Al₃Fe₂ (I4/mmm)
functional: PBEsol
density of states N(E) averaged over approximately E_F ± 0.4 eV: 0.920 states/eV per atom
spin polarisation of the electronic states near the Fermi level: -10.43 %
maximum local spin moment: 0.102 μB

KFrCl₂ (R-3m)
functional: r2SCAN+D3(BJ)
static ε_r: 5.2

Al₃As₂Sb (I-4m2)
functional: PET-OMat-S+D3(BJ) (machine-learned potential)
elastic tensor component C44: 45.27 GPa
Poisson's ratio (Voigt–Reuss–Hill average): 0.278
Vickers hardness (empirical model): 5.230 GPa
longitudinal wave speed c_L in a polycrystal: 5.351 km/s
polycrystalline shear wave velocity: 2.967 km/s
Debye temperature from elastic constants: 337.4 K

RhCu (P4/nmm)
functional: r2SCAN
remark: without LO-TO splitting
highest-frequency Γ mode without LO–TO splitting: 259 cm-1

AlAuHf (P6₃/mmc)
functional: PBEsol
cell volume per atom: 17.6 Å³/atom

luzonite-type Ga₀.₇₅Al₀.₂₅As
functional: GLLB-SC
calculated minimum direct band gap: 1.475 eV
measured: Ga0.75Al0.25As (alloy, F-43m): band gap = 1.81 eV (film, 300 K, direct, reflectivity)

tin monoselenide (P3m1), biaxially strained by -2.4% in the (0001) plane
functional: r2SCAN+rVV10
density of states N(E) averaged over approximately E_F ± 0.2 eV: 0.035 states/eV per atom
E_strain: 6.648 meV per atom
half-trace of the in-plane stress tensor (compression negative): -1.516 GPa

ZnRuBa₂O₆ (Fm-3m), +2% [111] uniaxial strain, lateral dimensions fixed
functional: r2SCAN
remark: not the ground state
average nearest-neighbor distance: 2.138 Å
shortest center-to-vertex distance in the O coordination polyhedron: 1.935 Å
maximum first-shell bond length around oxygen: 2.126 Å

RhRu₃ (Pmm2)
functional: r2SCAN
electron-phonon mass enhancement parameter λ: 0.480
electron mean free path λ (300 K): 6.666 nm

AlGa₃P₂As₂ (Pmm2), external pressure of 1.5 GPa
functional: AM05
cell volume per atom: 21.1 Å³/atom

ordered CaS₀.₅Te₀.₅ (R-3m)
functional: HSE06
calculated minimum direct band gap: 3.148 eV

MoSnS₄ (Cm), biaxially strained by +4.5% in the (100) plane
functional: LDA
density of states N(E) averaged over approximately E_F ± 0.2 eV: 0.409 states/eV per atom
E_strain: 32.00 meV per atom
half-trace of the in-plane stress tensor (compression negative): 5.328 GPa

AlGaSe₃ (R32)
functional: PBEsol
cell volume per atom: 20.8 Å³/atom

Ni₃RuSi₈ (Pm-3m), biaxially strained by +2.4% in the (001) plane
functional: r2SCAN
cell volume per atom: 13.7 Å³/atom

silver aluminium sulfide (P6₃/mmc)
functional: PBEsol
calculated electronic band gap: 1.55 eV
measured: AgAlS2 (chalcopyrite, I-42d): band gap = 3.13 eV

BiCa₂NaO (P4/mmm)
functional: PBEsol
compression modulus: 53 GPa

PtIrNiV (Pmmm)
functional: AM05
density of states N(E) averaged over approximately E_F ± 0.2 eV: 1.107 states/eV per atom
mean Fermi velocity ⟨v_F⟩: 2.285 10⁵ m/s
spin polarisation of the electronic states near the Fermi level: 26.75 %
maximum local spin moment: 0.335 μB

YSeI (Pmmn)
functional: SCAN+rVV10
remark: doubtful
conduction-band effective mass: 0.65 m_0

SrBaAg₂Sb₂ (P-4m2)
functional: r2SCAN
calculated electronic band gap: 0.81 eV

CuAl₃Co₆W₂ (I4mm)
functional: EAM (force field)
compression modulus: 108 GPa

HfSiGe₂O₈ (Cmmm)
functional: r2SCAN
calculated density: 6.838 g/cm³
average nearest-neighbor distance: 1.861 Å
cell length a: 6.208 Å
length of lattice vector b: 6.395 Å
c lattice constant: 5.870 Å
mean bond length between the Si site and its 6 nearest neighbours: 1.813 Å

ScNiAs (F-43m)
functional: PBEsol
remark: doubtful
static ε_r: 20.8

SnCu₂Y₂ (P2/m)
functional: optB86b-vdW
density of states N(E) averaged over approximately E_F ± 0.4 eV: 0.679 states/eV per atom

ScYNa₂Se₄ (P2/m)
functional: r2SCAN
remark: doubtful
conduction-band effective mass: 0.66 m_0